Simulation summary

r²SCAN predicts that TiTaCrMn (space group F-43m, No. 216) has a magnitude of the Ti spin magnetic moment with spin-orbit coupling of 0.45 μB, a magnitude of the Ta spin magnetic moment with spin-orbit coupling of 0.34 μB, a magnitude of the Cr spin magnetic moment with spin-orbit coupling of 1.68 μB, a magnitude of the Mn spin magnetic moment with spin-orbit coupling of 1.05 μB and a net spin moment with SOC of 1.71 μB per formula unit.
r²SCAN predicts that Ca2GeO4 (space group Fddd, No. 70) has a m_h* along a of 1.9 m0, a hole effective mass along the c axis of 2.2 m0 and a m*_h,b of 3.0 m0.